DFT results

We ran DFT-r2SCAN on orthorhombic Mn2Cu3Sr4O4Se4 (space group Ibam) and found that its crystal density is 5.83 g/cm^3, its energy above the convex hull of competing phases is 38 meV/atom, its cohesive energy (E_coh) is 4.60 eV atom⁻¹ and its density of states at the Fermi level is 0.06 per eV per atom.

When Co (space group Fm-3m) (no spin) is calculated with DFT-r2SCAN, the crystal density is 9.85 g/cm^3, the cohesive energy (E_coh) is 4.23 eV atom⁻¹ and the density of states at the Fermi level is 1.856 per eV per atom. When Co (fcc, Fm-3m) is measured, the density is 8.8 g/cm³ (298 K) and the cohesive energy is 440 kJ/mol (heat of atomization at 298 K).

When BaSn3 (space group P63/mmc) is calculated with DFT-r2SCAN, the crystal density is 6.34 g/cm^3, the energy above the convex hull of competing phases is 26 meV/atom, the cohesive energy (E_coh) is 3.42 eV atom⁻¹ and the density of states at the Fermi level is 0.40 per eV per atom.

When orthorhombic InCd2LiSe4 (space group Pmn2_1) is calculated with DFT-r2SCAN, the crystal density is 4.98 g/cm^3, the energy above the convex hull of competing phases is -1 meV/atom and the cohesive energy (E_coh) is 2.94 eV atom⁻¹.

We ran r2SCAN+rVV10 on CuSbS3 (space group R-3) and found that its crystal density is 4.52 g/cm^3, its energy above the convex hull of competing phases is 38 meV/atom and its cohesive energy (E_coh) is 3.48 eV atom⁻¹.

We ran r2SCAN+rVV10 on tetragonal ZnLi2SiS4 (space group I-4) and found that its crystal density is 2.56 g/cm^3, its energy above the convex hull of competing phases is -24 meV/atom and its cohesive energy (E_coh) is 3.93 eV atom⁻¹.

When orthorhombic TmSmO3 (space group Pnma) is calculated with PBE0, the crystal density is 8.71 g/cm^3 and the energy above the convex hull of competing phases is 51 meV/atom.

We ran r2SCAN+rVV10 on hexagonal Bi2CuZr6 (space group P-62m) and found that its crystal density is 8.53 g/cm^3, its energy above the convex hull of competing phases is -32 meV/atom, its cohesive energy (E_coh) is 5.37 eV atom⁻¹ and its density of states at the Fermi level is 0.76 per eV per atom.

When trigonal Ba2TeI2 (space group P-3m1) is calculated with r2SCAN+rVV10, the crystal density is 4.61 g/cm^3, the energy above the convex hull of competing phases is 61 meV/atom and the cohesive energy (E_coh) is 4.01 eV atom⁻¹.

We ran DFT-r2SCAN on Y2GeAs (space group Cmcm) and found that its crystal density is 5.65 g/cm^3, its energy above the convex hull of competing phases is 18 meV/atom, its cohesive energy (E_coh) is 5.13 eV atom⁻¹ and its density of states at the Fermi level is 0.32 per eV per atom.

We ran r2SCAN+rVV10 on rhombohedral Fe7Ta6 (space group R-3m) and found that its crystal density is 13.35 g/cm^3, its energy above the convex hull of competing phases is -4 meV/atom, its cohesive energy (E_coh) is 6.60 eV atom⁻¹ and its density of states at the Fermi level is 0.79 per eV per atom.

We ran rev-vdW-DF2 on trigonal SnZrSe4 (space group P-3m1) and found that its crystal density is 5.64 g/cm^3 and its energy above the convex hull of competing phases is 34 meV/atom.

We ran DFT-r2SCAN on monoclinic ZrSrGe2O7 (space group C2) and found that its crystal density is 4.72 g/cm^3, its energy above the convex hull of competing phases is 12 meV/atom and its cohesive energy (E_coh) is 5.86 eV atom⁻¹.

We ran r2SCAN+rVV10 on tetragonal FeHoB (space group P4/nmm) and found that its crystal density is 8.37 g/cm^3, its energy above the convex hull of competing phases is 28 meV/atom and its density of states at the Fermi level is 0.55 per eV per atom.

We ran DFT-r2SCAN on tetragonal magnesium bismuthate (space group P4_2/mnm) and found that its crystal density is 7.81 g/cm^3 and its cohesive energy (E_coh) is 3.98 eV atom⁻¹.

We ran DFT-r2SCAN on monoclinic Cd2MgSe3 (space group Cc) and found that its crystal density is 4.81 g/cm^3, its energy above the convex hull of competing phases is 3 meV/atom and its cohesive energy (E_coh) is 2.90 eV atom⁻¹.

We ran DFT-r2SCAN on tetragonal lutetium pyrosilicate (space group P4_32_12) and found that its crystal density is 6.70 g/cm^3, its energy above the convex hull of competing phases is 9 meV/atom and its cohesive energy (E_coh) is 6.92 eV atom⁻¹. Measurements on Lu2Si2O7 (thortveitite type, monoclinic, C2/m) find a density of 6.23 g/cm³.

When tetragonal TiSrN2 (space group P4/nmm) is calculated with DFT-r2SCAN, the crystal density is 4.65 g/cm^3 and the energy above the convex hull of competing phases is -129 meV/atom.

We ran DFT-r2SCAN on cubic W3V (space group Fm-3m) and found that its crystal density is 16.44 g/cm^3, its energy above the convex hull of competing phases is -2 meV/atom, its cohesive energy (E_coh) is 7.24 eV atom⁻¹ and its density of states at the Fermi level is 0.39 per eV per atom.

We ran DFT-r2SCAN on tetragonal RbCO (space group I4/mmm) and found that its crystal density is 3.36 g/cm^3 and its energy above the convex hull of competing phases is 353 meV/atom.

We ran r2SCAN+U on monoclinic MoFeLaCaO6 (space group P2_1) and found that its crystal density is 5.81 g/cm^3 and its energy above the convex hull of competing phases is 16 meV/atom.

We ran DFT-r2SCAN on tetragonal HfSc4N5 (space group I4/mmm) and found that its crystal density is 6.25 g/cm^3, its energy above the convex hull of competing phases is 16 meV/atom, its cohesive energy (E_coh) is 6.82 eV atom⁻¹ and its density of states at the Fermi level is 0.13 per eV per atom.

When Ag2BeSnTe4 (space group I-42m) is calculated with r2SCAN+rVV10, the crystal density is 5.95 g/cm^3, the energy above the convex hull of competing phases is 59 meV/atom and the cohesive energy (E_coh) is 3.14 eV atom⁻¹.

We ran DFT-r2SCAN on trigonal Bi2AuNi (space group P-3m1) and found that its crystal density is 12.45 g/cm^3, its energy above the convex hull of competing phases is -1 meV/atom, its cohesive energy (E_coh) is 3.17 eV atom⁻¹ and its density of states at the Fermi level is 0.43 per eV per atom.

When SrBi2O6 (space group P-31m) is calculated with DFT-r2SCAN, the crystal density is 6.91 g/cm^3, the energy above the convex hull of competing phases is 22 meV/atom and the cohesive energy (E_coh) is 4.06 eV atom⁻¹.

We ran DFT-r2SCAN on cubic Ga5ZnO8 (space group F-43m) and found that its crystal density is 6.06 g/cm^3, its energy above the convex hull of competing phases is 103 meV/atom, its cohesive energy (E_coh) is 4.64 eV atom⁻¹ and its density of states at the Fermi level is 0.08 per eV per atom.

When orthorhombic Zr2HfN (space group Cmc2_1) is calculated with DFT-r2SCAN, the crystal density is 8.70 g/cm^3, the energy above the convex hull of competing phases is 16 meV/atom, the cohesive energy (E_coh) is 6.68 eV atom⁻¹ and the density of states at the Fermi level is 0.60 per eV per atom.

We ran DFT-r2SCAN on wurtzite beryllium selenide and found that its crystal density is 4.23 g/cm^3 and its cohesive energy (E_coh) is 4.10 eV atom⁻¹. When BeSe (F-43m) is measured, the cohesive energy is 3.76 eV per atom (heats of formation). When BeSe (sphalerite, F-43m) is measured, the density is 4.315 g/cm³.

When tetragonal InCu2BS4 (space group I-4) is calculated with DFT-r2SCAN, the crystal density is 4.53 g/cm^3, the energy above the convex hull of competing phases is 27 meV/atom and the cohesive energy (E_coh) is 4.03 eV atom⁻¹.

When hexagonal In3CuZr5 (space group P-62m) is calculated with DFT-r2SCAN, the crystal density is 7.43 g/cm^3, the energy above the convex hull of competing phases is 36 meV/atom, the cohesive energy (E_coh) is 4.73 eV atom⁻¹ and the density of states at the Fermi level is 0.82 per eV per atom.

When orthorhombic Be2MgTe3 (space group Cmc2_1) is calculated with DFT-r2SCAN, the crystal density is 4.53 g/cm^3, the energy above the convex hull of competing phases is 34 meV/atom and the cohesive energy (E_coh) is 3.32 eV atom⁻¹.

We ran DFT-r2SCAN on Hg4ZnSe5 (space group R3m) and found that its crystal density is 7.46 g/cm^3, its energy above the convex hull of competing phases is 25 meV/atom, its cohesive energy (E_coh) is 1.95 eV atom⁻¹ and its density of states at the Fermi level is 0.00 per eV per atom.